Rb3ScTh2Te6 (space group C2/m) by r²SCAN+rVV10 -> closest Sc–Te contact distance 3.01 Å, closest Th–Te contact distance 3.16 Å, closest Rb–Te contact distance 3.55 Å